First-principles data

O-for-N substitution in the TiN(001)/a-HfO2/TiN(001) stack (excess O: 5.2 nm⁻²), 6-fold Ti-coordinated site in the electrode, 4.3 Å from interface 1, 8.6×10¹³ cm⁻²
functional: DFT (r2SCAN)
remark: one site in one model; only its sign was checked against measurements
change in electron barrier height, ΔΦ_B,n (positive = higher EWF): -0.02 eV